DFT results

Crystal	System	Method	Remark	Result
Ge–Si bond oxidation in Ge(SiH<sub>3</sub>)F<sub>2</sub>-SiH<sub>3</sub> (SiGe model cluster) by aqueous HO<sub>2</sub>⁻	3 further explicit waters, etchant at 1 mol/L, multistep oxidation	ωB97M-V/C-PCM//B3LYP-D4	this method missed its lab check; ωB97M-V's barriers for Ge and SiGe are far above those from measured etch rates	Gibbs free energy barrier at 25 °C (largest rise from the reactants or any preceding minimum, including off-path minima) 59.5 kJ mol⁻¹; log10 of the Eyring rate constant per bond (s⁻¹) at 25 °C and 1 M etchant 2.4
solid In(C4H10NO)(Me)2 (C4H10NO has SMILES CNCCC[O-])	molecular crystal, space group P21, 2 formula units per primitive cell, hypothetical packing copied from the Ga analogue	rev-vdW-DF2	this method missed its lab check on differences between like compounds; melting and decomposition are ignored; this method overstates metal-organics' vapor pressures, on average over tenfold; the real compound may be bridged, and far less volatile; a very soft mode may overstate the entropy and pressure; this functional's sublimation energies depend on the pseudopotentials	log10(p<sub>vap</sub>/Pa) at 25 °C -3.7; log10(p<sub>vap</sub>/Pa) at 100 °C 0.4; log10(p<sub>vap</sub>/Pa) at 150 °C 2.3; log10(p<sub>vap</sub>/Pa) at 200 °C 3.8; sublimation temperature at 1 Torr vapor pressure 418 K
gas-phase dissociation HfCl2(OMe) → HfCl2 + OCH3	-	CCSD(T)//ωB97X-D3(BJ)	not checked against measurements; spin-contaminated	BDE at 0 K 5.27 eV
a 3-atom Co cluster on TiN(111), with a full layer of O in the places of the next N	unreacted with the surface	r2SCAN+rVV10	this method missed its lab check; rests on an intact structure that is metastable against reacting with the surface; an idealized termination	energy of the heaped or upright form less the flat-lying form -0.04 eV
bare AlN (10-10) substrate	surface N atom (bonded to 3 Al, and to B of the adsorbate; level with the adsorbate-free surface's top heavy atom) beside reacted BCl3 (split into BCl2 (on Al and N) and Cl (on Al)), coverage 1.08 per nm²	r2SCAN ΔSCF on r2SCAN+rVV10 geometries	its lab check passed, but had no case like this; other products may be lower	N 1s XPS peak position on a binding-energy scale zeroed at the adsorbate-free surface's vacuum level and calibrated with one measured line 402.90 eV; N 1s binding energy shift relative to the substrate peak 1.80 eV; initial-state component of the N 1s binding energy shift with respect to the substrate line 1.36 eV; final-state relaxation term in BE(N 1s) − BE(substrate N 1s) 0.44 eV
clean platinum (111) versus OH-terminated amorphous SiO<sub>2</sub> (4.1 OH/nm²)	initial uptake of MoCl5 after the inhibitor bis(dimethylamino)dimethylsilane (100 Pa; a layer with a one-molecule gap in each cell wherever it stays), precursor at 10 Pa	transition-state theory on optB88-vdW//r2SCAN+rVV10 (no better than guessing on published processes)	r2SCAN+rVV10 missed its lab check on sticking probabilities; first steps on ideal surfaces, not a film's selectivity; one patch of a glass that a learned potential made; the slab has a lower form; this approach missed its lab check on selectivity; uptake on Pt(111) may be too high	decadic logarithm of the uptake rate ratio r(Pt(111))/r(SiO<sub>2</sub>) at 250 °C 4.1
CO on substrate-free graphene	coverage 0.77 per nm², intact	r2SCAN+rVV10	-	ΔE<sub>ads</sub> (negative means binding) -0.13 eV
amorphous multicomponent oxide with In, Ga and Zn cations in a mole ratio of 4:2:3	O atom (bonded to 2 In and 1 Ga; 2.80 Å from the defect) at interstitial H (charge +1; as a hydroxyl; nearest metals Zn at 2.4 Å, Zn at 2.5 Å, Zn at 2.6 Å, In at 2.8 Å and In at 3.6 Å)	r²SCAN	not checked against measurements; a learned potential made the glass; includes a lasting rearrangement of the glass; without the cell's charged background, about 0.2 eV higher per unit of positive charge; with the core hole its sign may differ	initial-state O 1s core-level binding energy shift relative to the O average in the defect-free film -0.10 eV; O 1s binding energy shift without final-state effects, relative to the same atom in the absence of the defect -0.61 eV
amorphous Al2O3 with 7.2 OH per nm²	reaction Mo(MeCp)(CO)2(NO) → Mo(MeCp)(CO)(NO)* + CO (Mo(MeCp)(CO)2(NO) = dicarbonyl(methylcyclopentadienyl)(nitrosyl)molybdenum) at a full inhibitor layer of (dimethylamino)trimethylsilane (bound by SiMe3(NMe2) + H* → SiC3H9* + C2H7N; 2.7 per nm²), 1.11 nm² cell, gas at 10 Pa	transition-state theory on optB88-vdW//r2SCAN+rVV10	not checked against measurements; an unconfirmed saddle; one patch of a glass that a learned potential made; the slab has a lower form; with estimated vibrations	log k (base 10, k in s⁻¹) for the surface reaction from the adsorbed state at 250 °C -14.1
substrate-free alpha-Al<sub>2</sub>O<sub>3</sub> film (R-3c corundum) with (10-10) orientation and 8 layers of cations	indexed on a 4.8 × 4.8 × 13.0 Å cell, 2×1 cell, bare, doped with 1 Y for Al per 123 Å² cell, dopants in the second cation layer	LDA on r2SCAN+rVV10 geometries	the same calculation in r2SCAN+rVV10 missed its lab check	E<sub>seg</sub>(Y) relative to the slab's central layers (negative means segregation is preferred) -2.401 eV per Y
OH-terminated amorphous HfO<sub>2</sub> (6.7 OH nm⁻²)	H2 adsorbed on a full inhibitor layer of butylphosphonic acid (bound by BuPO3H2 + OH* → PC4H10O3* + H2O; 3.3 per nm²), 1.19 nm² cell	ωB97M-V//r2SCAN+rVV10	r2SCAN+rVV10 missed its lab check on layers' densities and losses; one patch of a glass that a learned potential made	energy change on adsorption of the intact molecule (negative if bound) -0.02 eV
dissociation of adsorbed CF<sub>2</sub>C(O)CHC(CF<sub>2</sub>)O into adsorbed CF<sub>2</sub>C(O)CHC(CF)O and F on Cu(111)	-	optB88-vdW//rev-vdW-DF2	not checked against measurements	ΔE of reaction with adsorbates at infinite separation 0.33 eV